{"compound": "pristine TiN(100)", "system": "Mo(CO)6 adsorbed on a full inhibitor layer of benzaldehyde (bound by benzaldehyde → benzaldehyde*; 2.2 per nm²), less one molecule per cell,, 10 Pa gas pressure, 1.78 nm² cell", "method": "transition-state theory on optB88-vdW//r2SCAN+rVV10", "remark": "not checked against measurements; its electronic state is in doubt; with estimated vibrations", "lg θ_eq for molecular adsorption at 250 °C, with no reactions considered": -4.4}
{"compound": "bare Ru(0001)", "system": "bis(ethylcyclopentadienyl)ruthenium adsorbed on a full inhibitor layer of butylsilane (bound by SiH3(nBu) → SiC4H10* + H2; 6.3 per nm²), 1.57 nm² cell, gas at 10 Pa", "method": "transition-state theory on optB88-vdW//r2SCAN+rVV10", "remark": "not checked against measurements; the reference layer relaxed to a lower form; with estimated vibrations", "lg θ_eq for molecular adsorption at 250 °C, with no reactions considered": -6.5}
{"compound": "W(110) (clean surface)", "system": "H2O adsorbed on a full inhibitor layer of ethanethiol (bound by EtSH → C2H5S* + ½ H2; 6.1 per nm²), 10 Pa gas pressure, 1.48 nm² cell", "method": "transition-state theory on rev-vdW-DF2//r2SCAN+rVV10", "remark": "r2SCAN+rVV10 missed its lab check on layers' densities and losses", "lg θ_eq for molecular adsorption at 250 °C, with no reactions considered": -7.9}
{"compound": "Rh(111) (clean surface)", "system": "tricarbonyl(trimethylenemethane)ruthenium adsorbed on a full inhibitor layer of aniline (bound by aniline → C6H6N* + ½ H2; 3.0 per nm²), less one molecule per cell,, 10 Pa gas pressure, 0.99 nm² cell", "method": "transition-state theory on optB88-vdW//r2SCAN+rVV10", "remark": "not checked against measurements; its electronic state is in doubt; r2SCAN+rVV10's magnetism here may be an artefact; with estimated vibrations", "lg θ_eq for molecular adsorption at 250 °C, with no reactions considered": -6.2}